First-principles data

Compound & Symmetry & Case & Method & Remark & Result \\
\hline
trigonal ordered InSe0.5S0.5 & P-3m1 & - & hybrid DFT (HSE06) & - & calculated smallest direct gap 1.402 eV \\
monoclinic V2 W3 & C2/m & - & PET-OMat-S (machine-learned potential) & without LO-TO splitting & highest zone-center phonon 269 cm-1 \\
orthorhombic Mo1 N2 Ti2 V1 & Imm2 & - & DFT (r2SCAN) & - & lattice constant a 4.031 Å; lattice constant b 4.253 Å; lattice constant c 8.345 Å; density 6.282 g/cm³; mean distance to the nearest neighbour 2.009 Å; shortest distance between two atoms 1.941 Å \\
tetragonal ordered Hf0.75Zr0.25O2 & P-4m2 & neutral Zr_i defect, 48-atom supercell, referenced to the pure elements & DFT (r2SCAN) & - & formation energy 3.8 eV \\
WTa & Cmmm & - & EAM (force field) & - & volume 17 Å³/atom \\
tetragonal C2 Hf5 N3(110) surface & I4/mmm & film thickness 4.5 Å & DFT (PBEsol) & - & density of states within about 0.2 eV of the Fermi level 0.379 states/eV per atom \\
Cr2 S1 Se1 Te4 V1 & - & 2D sheet & DFT (PBEsol) & not the ground state & mean distance to the nearest neighbour 2.472 Å; height between the outermost atoms 3.702 Å; lattice constant a 3.385 Å; lattice constant b 18.05 Å; mean distance from Se to its 3 nearest neighbours 2.443 Å; mean distance from S to its 3 nearest neighbours 2.286 Å \\
PtPdGe & P-62m & - & PET-OMat-S (machine-learned potential) & - & shear modulus (Hill average) 37.69 GPa; Young's modulus (Hill average) 105.2 GPa; elastic constant C11 232.8 GPa; elastic constant C12 162.8 GPa; elastic constant C13 149.5 GPa; elastic constant C33 171.5 GPa \\
gallium(II) sulfide & - & neutral V_Ga defect in a sheet, 36-atom simulation cell & DFT (PBE) & doubtful & work function 6.4 eV \\
ordered Sb2S1.5Se0.5Te & - & 2D sheet & HSEsol & - & calculated widest gap near the Fermi level 1.016 eV; calculated gap between filled and empty levels 1.016 eV \\
hexagonal Cd1 F1 P1 Zn1(11-20) surface & P-6m2 & film thickness 4.0 Å & revPBE & - & electron affinity 3.6 eV \\
NbTiO4 & Cmmm & (010) surface, 6.8 Å film & DFT (r2SCAN) & - & density of states within about 0.2 eV of the Fermi level 0.677 states/eV per atom \\
trigonal ordered Ga0.5In0.5As0.5Sb0.5(11-20) surface & P3m1 & film thickness 4.3 Å & DFT (PBE) & - & electron affinity 3.5 eV \\
cubic lithium & Im-3m & - & DFT (PBE) & - & density of states within about 0.4 eV of the Fermi level 0.486 states/eV per atom \\
tetragonal ordered AlSb0.25As0.75 & P-42m & neutral Al_As defect (site 2 of 2), +1.5% biaxial strain in the (001) plane, 64-atom supercell & r2SCAN+D4 & doubtful & net spin moment of the cell 2 μB \\
alpha-strontium disilicide & - & La_Sr defect, substitution level 1/16 & DFT (r2SCAN) & - & substitution energy -0.1 eV \\